Calculations on the homogeneous gas reaction in which ScCl₃ and Si₂H₆ swap ligands to yield ScHCl₂ and SiH₃SiH₂Cl with ωB97X-D3(BJ) yield a length of the new scandium–hydrogen bond in the first reaction product of 1.79 angstrom, a Mayer bond index for the Sc-H bond formed in the first product of 0.96, a Hirshfeld charge of Sc in the first product of 0.71 e, a newly formed Si–Cl bond distance in product 2 of 2.06 angstrom, a Mayer bond order (MBO) of the newly formed Si–Cl bond in the second product of 1.11 and a partial atomic charge (Hirshfeld) of the reaction-center Si in product 2 of 0.25 e.
With ωB97X-D3(BJ), we obtain for the gas-phase ligand exchange ScCp2Cl + BH3 → ScHCp2 + BH2Cl a length of the new scandium–hydrogen bond in the first reaction product of 1.82 angstrom, a Mayer bond index for the Sc-H bond formed in the first product of 0.96 and a Hirshfeld charge of Sc in the first product of 0.40 e.
With ωB97X-D3(BJ), we obtain for gaseous ScH3 (name: scandium trihydride) a r(Sc-H) (center to ligand) of 1.818 angstrom and a H–Sc–H angle of 120 deg.
With ωB97X-D3(BJ), we obtain for gaseous ScH(NHMe)2 (name: hydridobis(methylamido)scandium) a r(Sc-H) (center to ligand) of 1.865 angstrom, a r(Sc-N) (center to ligand) of 1.977 angstrom, a θ(H–Sc–N) of 119 deg and a N–Sc–N angle of 122 deg.